[DD-PBE0 on HSE06 geometries] Ge, substitutional vanadium, at the measured lattice, charge -1, spin 1, about Td symmetry, nucleus: Ge with 4 Ge at 2.45 Å, 8.0 Å from the atom with the most spin, mean of 12 alike (remark: the isotropic part lacks core polarization): isotropic ⁷³Ge hyperfine coupling a = 0.52 MHz, axial ⁷³Ge hyperfine coupling b (A∥ = a + 2b) = 0.06 MHz
[LAK on r2SCAN geometries] amorphous 3:1:1 indium-gallium-zinc oxide, Ga atom (bonded to 5 O; to 4 O without the defect; 3.36 Å from the defect) at interstitial H (charge +1; as a hydroxyl; nearest metals Zn at 2.3 Å, In at 2.6 Å, In at 2.6 Å, In at 2.6 Å and In at 3.0 Å) (remark: such values missed their lab check; a learned potential made the glass; the structure isn't a minimum in HSE06; includes a lasting rearrangement of the glass): quadrupole coupling C_Q of ⁷¹Ga = 19.9 MHz
[harmonic transition-state theory on RPBE//rev-vdW-DF2] reaction Cu(P(CH3)3)(Cp)* → Cu(P(CH3)3)* + (Cp)* on Al-terminated θ-CuAl2(001) precovered with 6.0 C2H5 per nm², slab cell with a surface area of 1.83 nm² (remark: the saddle has no imaginary mode on a rigid slab; the surface itself rearranges; the layer rearranges into a higher form than its reference, and a lower one may exist; the search may have missed a lower arrangement of the layer; getting through the layer probably has a higher barrier; may be too fast, as any rise to the separated fragments isn't counted): log10 of the reaction probability per collision from the gas (300 °C, if the layer doesn't block it) = -49.3
[DD-PBE0 on HSE06 geometries] wurtzite AlN (P63mc), Hf on Al's site next to a vacancy of N, charge +1, spin 1/2, about Cs symmetry, nucleus: Al with 3 N at 1.86 to 1.89 Å, 2.98 Å from the atom with the most spin (remark: the isotropic part lacks core polarization): isotropic ²⁷Al hyperfine coupling a = -28.7 MHz, axial ²⁷Al hyperfine coupling b (A∥ = a + 2b) = -2.14 MHz
[ωB97X-D3(BJ)] the gas-phase protolysis Ti(N(CH3)2)2Cl2 + HI → Ti(N(CH3)2)Cl2I + HN(CH3)2: reaction entropy at 298 K and 1 bar = 23.8 J/(mol K), zero-point contribution to the reaction enthalpy = 15.6 kJ/mol
[B3LYP-D4/C-PCM] the intermediate in the aqueous cleavage of the Ge-Ge bond of GeH2(GeH3)-GeH3 (a cluster model of germanium) by water, 6 further explicit waters, in pure water, direct path with no adduct; at this point: with the bond broken and a new group on the center: Ge-Ge distance (bond to the leaving group) = 4.516 Å, Ge-O distance (new bond) = 1.899 Å, angle between the new bond and the bond to the leaving group = 35 degrees
[r2SCAN+rVV10] SiOCN (amorphous, 11 at% H, model formula Si40O40N18C10H14), reaction Si-N + HBr → Si-Br + H-N of one molecule with one Si-N bond, one typical site, d(Si–N) = 1.78 Å, ∠Si–N–Si = 109° and 126° to this bond, attacked Si coordination 1 O + 2 N + 1 C, leaving N coordination 3 Si (remark: not checked against measurements; the glass is a bond-switching model): energy of the molecule beside the bond before it reacts (relative to the free gas and the empty glass) = -0.59 eV
[DD-PBE0] Cl_O defect in amorphous InGaZnO4 with a low mass density of 5.24 g cm⁻³, on a host O site, original nearest neighbours Ga (1.82 Å), Ga (1.89 Å) and Zn (2.03 Å) (remark: a learned potential made the glass; not checked against measurements; one site in one model): Fermi level, counted upwards from the conduction band minimum, at which the ion takes two electrons and parts into a neutral O vacancy and a distant ion (charge +1) = 0.25 eV
[r2SCAN molecular dynamics] clean Cu(111) surface after addition of 9.1 H/nm², recoil ejection of CuH from the surface, outward normal recoil on the CuH moiety as a whole, bridging ligands shared with neighbours included, surface coordination 9 Cu-Cu/1 Cu-H/2 H-Cu, Cu 0.93 Å down from the highest atom, 0.66 nm² surface cell, 0 K, 5.359 eV, one trajectory, ejecta defined as the kicked atoms with ligands still bound, less any that have separated: greatest force pulling the departing fragment back = 2.24 eV/Å, rise of the departing fragment at the greatest force = 1.87 Å
[r2SCAN+rVV10] Si3N4 (amorphous, surface NH2: 4.3 nm⁻², surface NH: 4.3 nm⁻²), etch step (*N)3Si(OH) + H2O(g) → (*N)2Si(OH)2 + *NH (H2O breaking the Si-N back bond, with a neighbouring group of the surface as the proton's relay), reacting Si: initial d(Si-O) = 1.65 Å, d(Si-N) = 1.73, 1.78, 1.79 Å, 1.73 Å bond broken, 1.16 nm² supercell (remark: its edge-sharing tetrahedra may be unusually reactive; one patch of a glass that a learned potential made; one site of one small amorphous model; the surface is metastable, as it has a lower form): length of the new Si-O bond in the product = 1.68 Å, length of the new N-H bond in the product (shorter of two) = 1.01 Å, length of the new N-H bond in the product (longer of two) = 1.02 Å
[ωB97M-V//ωB97X-D3(BJ)] gas-phase dissociative ionization e⁻ + SbCl2(OiPr) → SbCl2 + OiPr⁺ (rearranged) + 2 e⁻ (remark: not checked against measurements): thermochemical threshold energy at 0 K = 8.73 eV
[r2SCAN] amorphous In-Ga-Zn oxide (In:Ga:Zn = 2:1:2), O atom (bonded to 1 In, 1 Ga and 2 Zn; 3.18 Å from the defect) at two interstitial H from a split H2 (charge 0; as one H on metal and a hydroxyl; the metals nearest to either H are In at 1.9 Å, Zn at 2.4 Å, Zn at 2.4 Å, Zn at 2.5 Å and Zn at 2.5 Å) (remark: such values missed their lab check; a learned potential made the glass): quadrupole coupling C_Q of ¹⁷O = 2.48 MHz, field-gradient asymmetry η = 0.62
[RPBE] orthorhombic Si2N2O (Cmc2_1), sinoite-type structure with c < b < a, uniaxial tensile loading along [010], all other stress components relaxed to zero: true tensile stress (at 15% tensile strain) = 31.9 GPa, true tensile stress (at 17.5% tensile strain) = 35.9 GPa, true tensile stress (at 20% tensile strain) = 39.4 GPa, true tensile stress (at 22.5% tensile strain) = 42.3 GPa, true tensile stress (at 25% tensile strain) = 44.7 GPa, true tensile stress (at 27.5% tensile strain) = 45.9 GPa
[r2SCAN molecular dynamics] Si(111):CH3 (1 ML, atop every top Si), one impact of a neutral 25 eV Ar atom, θ = 0°, aim point 0.1 Å from the topmost Si atom, impact parameters 0.96 Å to H at 2.3 Å above the top and 0.99 Å to H at 2.3 Å above the top, T = 0 K, depth positive below the host's topmost atom and negative above (remark: one trajectory, not a mean): distance from the projectile to its nearest atom (at 112.8 fs) = 2.51 Å, distance from the projectile to its nearest atom (at 153.6 fs) = 2.90 Å, distance from the projectile to its nearest atom (at 194.1 fs) = 3.00 Å, distance from the projectile to its nearest atom (at 234.5 fs) = 3.18 Å, distance from the projectile to its nearest atom (at 275.1 fs) = 3.35 Å
[PBEsol ΔSCF on r2SCAN+rVV10 geometries] hydroxylated m-ZrO2(-111) at a bridging OH coverage of 4.5 nm⁻², surface O atom (bonded to H and Zr; accepting an H bond from O; 0.8 Å above the adsorbate-free surface's top heavy atom) beside intact adsorbed BuOH, adsorbed at an areal density of 0.75/nm² (remark: its lab check passed, but had no case like this; a bond of the surface opens): core-level O 1s binding energy (from the vacuum level of the adsorbate-free surface, calibrated to one measured line) = 535.95 eV, core-level O 1s binding-energy shift (relative to the substrate's own line) = 1.12 eV
[r2SCAN] ZnO, complex formed by Na incorporated on the Zn sublattice and N incorporated on the O sublattice (Na_Zn–N_O), charge -1, C3v symmetry, local vibrational mode: the 2nd highest of 2, in a phonon gap (remark: its lab check passed, but had no case like this): harmonic wavenumber = 367 cm-1, harmonic wavenumber (¹⁵N in place of ¹⁴N at the defect's N) = 362 cm-1
[HSE06 on r2SCAN geometries] a-In-Zn-O (cation ratio In:Zn = 2:1), Zn atom (bonded to 4 O at 1.94 to 2.03 Å), pristine structure from quench run 4 (remark: such values missed their lab check; a learned potential made the glass): quadrupole coupling C_Q of ⁶⁷Zn = 11.3 MHz
[r2SCAN-D4/SMD//B3LYP-D4] breaking of the Si–N bond in the SiCN model compound Si(CH3)3-NHSiH3 by the HO2⁻ ion (its O–O bond remaining unbroken) under aqueous conditions, direct mechanism with no adduct intermediate, 3 additional explicit waters, etchant concentration 1 mol/L (remark: this method missed its lab check): Gibbs energy of the reactant complex relative to the separated reactants (25 °C) = 20.6 kJ/mol, Gibbs energy of the transition state relative to the separated reactants (Si-O forms, Si-N breaks and H transfer, 25 °C) = 74.1 kJ/mol, Gibbs energy of the product complex relative to the separated reactants (25 °C) = -12.6 kJ/mol
[r2SCAN] hexagonal Re (P6_3/mmc), free-standing [2-1-10] NW (diameter 1.25 nm), 23 atoms/cell, 300 K, I ∥ wire axis, site-projected within atomic spheres: share of the ballistic conductance (on the undercoordinated atoms) = 70.0 %
[rev-vdW-DF2 on r2SCAN+rVV10 geometries] amorphous Al3O3N, reaction Al-O + H2 → Al-H + H-O of one molecule with one Al-O bond, at one 1.79 Å bond picked as typical, with the attacked Al bonded to 2 O and 2 N, and the leaving O to 3 Al at angles of 119° and 139° to the bond (remark: not checked against measurements; a learned potential made the glass; the search is unsure in glasses with a metal): energy of the molecule beside the bond before it reacts (relative to the free gas and the empty glass) = 1.18 eV
[RPBE on r2SCAN geometries] Ag on Pd's site in amorphous Pd80Si20, mean over sites (remark: not checked against measurements; a learned potential made the glass): substitution energy (against bulk Ag and bulk Pd) = 0.58 eV
[r2SCAN+rVV10//rev-vdW-DF2] Ir(C2H4)2(acac) adsorbed on Ir(111) precovered with 7.4 O per nm², 1.61 nm² cell, acac: acetylacetonate (remark: the same calculation in rev-vdW-DF2 missed its lab check on clean surfaces; it may split as it lands): change in adsorption energy from the clean surface (positive if weaker) = 0.76 eV
[ωB97M-V/SMD//B3LYP-D4] first transition state in the aqueous cleavage of the Si-O bond of Si(OSiH3)(CH3)2-OSiH3 (a cluster model of a low-k organosilicate) by H3PO4 with H3O⁺, 3 further explicit waters, etchant at 1 mol/L, its parts already together, associative path; at this point: Si-O forms and H transfer: Si-O Wiberg bond order (bond to the leaving group) = 0.48, intrinsic atomic orbital charge on the central Si = 1.67 e, intrinsic atomic orbital charge on the leaving O = -0.88 e, Si-O Wiberg bond order (forming bond) = 0.18
[optB88-vdW on rev-vdW-DF2 geometries] bare (110) surface of RuO2, ordered monolayer of the thiol C6H6S (R-SH → RS* + H*, R = phenyl, H* on a surface anion) (remark: this kind of calculation missed its lab check; r2SCAN+rVV10's magnetism here may be an artefact; at one density or more, without spin, though the layer may be magnetic): packing density with the lowest energy per molecule (out of 2.55, 3.4 and 5.1) = 2.55 molecules/nm²
[r2SCAN+rVV10] NF3 on the (101) surface of α-cristobalite SiO2 carrying 4.9 F atoms per nm², molecular adsorption, coverage 0.61 nm⁻²: net Bader charge on the adsorbate = 0.00 e, vacuum level shift on adsorption = -0.01 eV
[LAK + Landauer transport] Cl at the (11-24)[1-100] symmetric tilt boundary in hexagonal close-packed Ru, substituted for Ru, areal solute concentration 1.55 atoms/nm² (remark: the same calculation in r2SCAN missed its lab check on pure metals' clean boundaries; may not be converged): specific resistance added to the clean boundary's = 0.039 fΩ m², specific resistance = 0.788 fΩ m², mean electron reflection probability = 58.2 %, Landauer conductance per area = 0.7386 ×10¹⁵ S/m²
[r2SCAN+rVV10] wurtzite Zn0.67Mg0.33O with Se on 2.08% of the anion sites, stress-free, one quasi-random Zn32Mg16O47Se cell, uniform polarization reversal through the layered hexagonal structure: volume per cation site (at the transition state) = 22.75 Å³, c/a ratio (at the transition state) = 1.298, calculated band gap (at the transition state) = 1.8 eV
[r2SCAN on r2SCAN+rVV10 geometries] hydroxylated (0001) surface of α-Al2O3 with a bridging OH density of 15.3 nm⁻², Ga atom (in C2H5Ga; bonded to C, and to 3 O of the surface) of the adsorbed product of the step O-H* + O-GaEt2* → (O)2GaEt* + C2H6 (earlier: GaEt3 binds at O-H and loses Et as C2H6), adsorbed at an areal density of 0.73/nm² (remark: the product may have lower forms): Bader charge of Ga (ground state) = 1.71 e, Bader charge of Ga (with the core hole, counting its charge) = 2.07 e, adsorbate's gain of Bader electrons with the core hole (which overstates the charge transfer) = 0.37
[r2SCAN] ZnSe, complex formed by a Se vacancy and N incorporated on the Se sublattice (V_Se–N_Se), q = +1 (remark: such values missed their lab check, which had only other elements): initial-state Zn 2p binding-energy shift from the perfect crystal (one atom 4.9 Å from the defect's centre) = 0.90 eV, initial-state Se 3d binding-energy shift from the perfect crystal (mean over 4 atoms 5.2 Å from the defect's centre) = 0.08 eV, initial-state Se 3d binding-energy shift from the perfect crystal (mean over 2 atoms 5.3 Å from the defect's centre) = 0.51 eV, initial-state Se 3d binding-energy shift from the perfect crystal (mean over 2 atoms 5.4 Å from the defect's centre) = 0.51 eV, initial-state Se 3d binding-energy shift from the perfect crystal (one atom 5.9 Å from the defect's centre) = 0.06 eV, initial-state Se 3d binding-energy shift from the perfect crystal (one atom 6.1 Å from the defect's centre) = 0.52 eV
[r2SCAN-D4//ωB97X-D3(BJ)] gaseous Mo(CO), name: carbonylmolybdenum (remark: a ground state's spin is unsure): adiabatic electron affinity = 0.76 eV
[HSE06] bromellite (BeO), Sc incorporated on the Be sublattice (Sc_Be): distance from the Sc atom to its nearest neighbour, O (charge +1) = 1.90 Å, displacement of the Sc atom from the lattice site (charge +1) = 0.12 Å, distance from the Sc atom to its nearest neighbour, O (charge 0) = 1.94 Å, displacement of the Sc atom from the lattice site (charge 0) = 0.21 Å, distance from the Sc atom to its nearest neighbour, O (charge -1) = 2.01 Å, displacement of the Sc atom from the lattice site (charge -1) = 0.35 Å
[r2SCAN molecular dynamics] cubic GaP (F-43m), gallium recoil atom, struck atom bonded to 4 P, 144 atoms per cell, 0 K, momentum transfer along [-1 -0.72 0.65], 11° off the direction to a bonded atom, P lying 2.3 Å downrange at a lateral offset of 0.5 Å: greatest kinetic energy of any other atom (after a recoil of 6.91 eV) = 3.5 eV, greatest kinetic energy of any other atom (after a recoil of 8.29 eV) = 4.3 eV, greatest kinetic energy of any other atom (after a recoil of 9.95 eV) = 5.4 eV, greatest kinetic energy of any other atom (after a recoil of 11.9 eV) = 6.6 eV, greatest kinetic energy of any other atom (after a recoil of 14.3 eV) = 8.2 eV, greatest kinetic energy of any other atom (after a recoil of 15.7 eV) = 9.1 eV